First-principles data

We ran r2SCAN on CuIn5Se8 (space group P-42m, no. 111) and found that its mean atomic volume is 28 Å3/atom. When ZnInSbTe (space group R3m, no. 160) is calculated with HSE06+D3, the mean atomic volume is 31 Å3/atom. We ran PBE0 on Li2BaPbO4 (space group I-42m, no. 121) and found that its mean atomic volume is 14 Å3/atom. We ran r2SCAN on Sc2Cu3Si (space group P63/mmc) and found that its mean atomic volume is 15 Å3/atom. When La4GeSbTe2 (space group P2/m, no. 10) is calculated with r2SCAN+rVV10, the mean atomic volume is 33 Å3/atom. We ran r2SCAN on Cs2Na2IrO4 (space group C2/m, no. 12) and found that its mean atomic volume is 18 Å3/atom. We ran r2SCAN on TaVP (space group Pnma, no. 62) and found that its mean atomic volume is 14 Å3/atom. We ran r2SCAN on Zr3TaN2 (space group Cmcm, no. 63) and found that its mean atomic volume is 15 Å3/atom.